Au(110)/CuGaTe2(110) interface
functional: r²SCAN+rVV10
shortest film–substrate distance: 2.60 angstrom
interface dipole: 0.271 eV

KBr(100)/cubic GaN(110) interface
functional: r²SCAN+rVV10
interface separation energy: 0.649 J/m2
shortest film–substrate distance: 2.69 angstrom
interface dipole: -1.72 eV

P-3m1 MgO2H2(0001) on P-43m Cu3NbS4(110)
functional: r²SCAN+rVV10
shortest film–substrate distance: 1.96 angstrom

P4/mmm FePt(001) on Imma Zn2SnO4(001) [spinel (100)]
functional: r²SCAN+rVV10
shortest film–substrate distance: 1.89 angstrom
interface dipole: 0.648 eV

Al(111)/trigonal La2O3(0001) interface, lattice match 3
functional: r²SCAN+rVV10
shortest film–substrate distance: 1.83 angstrom
interface dipole: 1.55 eV

Pm-3m HfRu(110) on Pm-3m BaSnO3(110)
functional: r²SCAN+rVV10
remark: this method failed a lab check: work of separation
interface separation energy: 3.46 J/m2

1L-Mo0.25W0.75Te2/1L-WSe2
functional: r²SCAN+rVV10 with HSE06 band edges
conduction-band offset (Mo0.25W0.75Te2 minus WSe2): -0.115 eV

P42/mnm FeGa3(101) on Pnma LaYO3(001)
functional: r²SCAN+rVV10 with HSE06 band edges
valence-band offset (FeGa3 minus LaYO3): 3.07 eV
conduction-band offset (FeGa3 minus LaYO3): -2.37 eV

IrO2(100)/Cu(110) interface
functional: r²SCAN+rVV10
interface separation energy: 2.41 J/m2
shortest film–substrate distance: 1.92 angstrom
Φ(IrO2) − Φ(Cu): 1.56 eV

CoSi2(110)/zinc-blende BN(100) interface, lattice match 2
functional: r²SCAN+rVV10
shortest film–substrate distance: 1.68 angstrom
interface dipole: -3.04 eV

BaH2(100) with a Mo2B(211) overlayer
functional: r²SCAN+rVV10 with HSE06 band edges
remark: this method failed a lab check: a barrier's change between two metals on one substrate
electron Schottky barrier: 1.30 eV
hole Schottky barrier: 2.59 eV

Ca3ZnZr2Ti2O12 in #86
functional: r2SCAN
mean atomic volume: 11.7 Å3/atom

InP(100) deposited on Ga2Te5(121)
functional: r²SCAN+rVV10 with HSE06 band edges
valence-band offset (InP minus Ga2Te5): 0.203 eV
conduction-band offset (InP minus Ga2Te5): 0.0901 eV

rhombohedral Al2O3(0001) with a Bi3Se4(0001) overlayer
functional: r²SCAN+rVV10 with HSE06 band edges
remark: this method failed a lab check: a barrier's change between two metals on one substrate
electron Schottky barrier: 6.26 eV
hole Schottky barrier: 1.93 eV

Cd(0001)/AlN(10-10) interface
functional: r²SCAN+rVV10
remark: this method failed a lab check: work of separation
interface separation energy: 1.35 J/m2

Im-3m K(110) on P63mc BeO(11-20)
functional: r²SCAN+rVV10 with HSE06 band edges
remark: this method failed a lab check: a barrier's change between two metals on one substrate
electron Schottky barrier: 2.97 eV
hole Schottky barrier: 6.62 eV

Al0.7La0.3O1.5/GaN heterojunction
functional: r²SCAN with hybrid band edges
remark: a learned potential made the glass; this method failed a lab check: barrier for electrons
conduction band offset (barrier for electrons): 2.44 eV

ZnSe(110) deposited on CsICl2(01-12)
functional: r²SCAN+rVV10 with HSE06 band edges
valence-band offset (ZnSe minus CsICl2): 1.42 eV
conduction-band offset (ZnSe minus CsICl2): 0.560 eV

KYS2(0001) deposited on TlErS2(0001)
functional: r²SCAN+rVV10 with HSE06 band edges
remark: 4f levels left out
valence-band offset (KYS2 minus TlErS2): -1.21 eV
conduction-band offset (KYS2 minus TlErS2): 0.234 eV

Zn3SiO4(O2) in C2221
functional: r2SCAN
mass density: 4.30 g/cm^3
energy relative to competing phases: 165 meV/atom
cohesive energy per atom: 4.36 eV per atom

CaO2H2(0001)/GaS(0001) interface
functional: r²SCAN+rVV10
interface separation energy: 0.245 J/m2
shortest film–substrate distance: 2.88 angstrom
interface dipole: -0.213 eV

HfRu(100)/cubic C(100) interface, lattice match 2
functional: r²SCAN+rVV10
shortest film–substrate distance: 2.15 angstrom
interface dipole: -1.57 eV

DyRu2SiC in #63
functional: r2SCAN
mass density: 9.03 g/cm^3
energy relative to competing phases: -76 meV/atom
electronic density of states at the Fermi level N(EF): 0.45 per eV per atom

Hf(0001)/t-ZrO2(101) interface
functional: r²SCAN+rVV10
remark: this method failed a lab check: work of separation
interface separation energy: 2.36 J/m2